Simulation summary

r²SCAN run on vanadium monoselenide (No. 63) finished: bulk modulus = 85 GPa
DFT-LDA run on Rh2CoPb (I4/mmm) finished: bulk modulus = 211 GPa
PET-OMAD-S (machine-learned potential) run on CaSe2 (No. 15) finished: bulk modulus = 45 GPa
PET-OMat-S (machine-learned potential) run on Ag2CdSiS2Se2 (No. 5) finished: bulk modulus = 50 GPa